Simulation summary

oxygen vacancy with incorporated fluorine near the interface of amorphous SiO<sub>2</sub> on amorphous InGaZnO<sub>4</sub>, model 2, 2.1 angstroms inside the InGaZnO<sub>4</sub> (amorphous) from interface 2
functional: HISS
remark: one site in one model; a lower structure may be missing; not checked against measurements
passivation reaction energy (negative if exothermic) exchanging atoms with F2 molecules (Fermi level at mid-gap of amorphous InGaZnO4): -2.63 eV
passivation reaction energy (negative if exothermic) from HF, releasing 1/2 H2 (Fermi level at mid-gap of amorphous InGaZnO4): 0.41 eV